Calculated properties

[r2SCAN+rVV10] pristine Ru(0001) slab, band of the rock of CH3 bonded to N (the 2nd highest in wavenumber of 3 such; one mode per cell) at the reacting site before the step NMe2* → MeN=CH2* + H* (earlier: NMe2 is adsorbed alone), cell covering 1.0 square nanometres (remark: such values missed their lab check in r2SCAN+rVV10): harmonic vibrational frequency = 1112 cm^-1, harmonic wavenumber after deuteration (H → D) = 910 cm^-1
[r2SCAN+rVV10] H/Si(100)-(2×1) at 1 ML coverage (one H on each dimerized Si), gain peak (mostly the antisymmetric C-H stretch of CH3 bonded to C) in the infrared difference spectrum (after less before, reacting groups only, field normal to the surface, 20 cm-1 line width) of the step Si-H* + Ru(EtCp)(dmpd) → Si-Ru(EtCp)* + Hdmpd (dmpd = 2,4-dimethylpentadienyl), cell covering 1.2 square nanometres (remark: the product may have lower forms): harmonic vibrational frequency = 3087 cm^-1
[DFT (r2SCAN)] zinc blende CdTe [F-43m], P replacing Te paired with P replacing Te, charge +1, C2v symmetry, local vibrational mode: the highest of 5, shared by the defect's P and P: harmonic frequency = 467 cm^-1, harmonic vibrational frequency (64-site supercell, single k-point) = 465 cm^-1
[DFT (PBEsol)] amorphous SiO2 with a surface OH density of 4.1 nm⁻², band of the antisymmetric Si-O stretch of OH bonded to Si (mixed with the bend of OH bonded to Si; one mode per cell) at the reacting site before the step O-H* + (O)2Hf(C5H5)(NMe2)* → (O)3Hf(C5H5)* + HNMe2 (earlier: HfCp(NMe2)3 binds at O-H and loses NMe2 as HNMe2, then the grafted group loses NMe2 as HNMe2 to another O-H), cell covering 1.5 square nanometres (remark: such values missed their lab check in r2SCAN+rVV10; one small patch, and a learned potential made the glass): harmonic vibrational frequency = 1031 cm^-1
[DFT (PBEsol)] bare (110) surface of InP, band of the Mo-Cl stretch of Cl bonded to Mo (one mode per cell) at the reacting site after the step MoO2Cl2 → MoO2Cl* + Cl*, cell covering 1.5 square nanometres (remark: the product may have lower forms): harmonic vibrational frequency = 447 cm^-1
[DFT (PBEsol)] hydroxylated α-Al2O3(0001), with 15.3 bridging OH per nm², band of the bend of OH bonded to two Al and Hf (the higher in wavenumber of 2 such; 2 modes per cell) at the reacting site after the step O-H* + HfBr4 → O-HfBr3* + HBr, 1.4 nm² cell (remark: such values missed their lab check in r2SCAN+rVV10; the product may have lower forms): harmonic vibrational frequency (intensity-weighted average) = 1090 cm^-1
[r2SCAN+rVV10] β-Si3N4(0001) with 6.0 NH2/nm² and 6.0 NH/nm², band of the antisymmetric Si-O stretch of O bonded to C and Si (one mode per cell) at the reacting site after the step N-H* + SiPh(OMe)3 → N-SiPh(OMe)2* + MeOH, cell covering 1.5 square nanometres (remark: such values missed their lab check in r2SCAN+rVV10; the product may have lower forms): harmonic vibrational frequency = 822 cm^-1, harmonic wavenumber after deuteration (H → D) = 792 cm^-1
[rev-vdW-DF2] pristine Ir(111) slab, band of the symmetric Mo-F stretch of F bonded to Ir and Mo (mixed with the skeletal bend at Mo bonded to five F and Ir; the higher in wavenumber of 2 such; one mode per cell) at the reacting site after the step MoF6 → MoF5* + F*, cell covering 1.0 square nanometres (remark: such values missed their lab check in r2SCAN+rVV10; the product may have lower forms): harmonic vibrational frequency = 345 cm^-1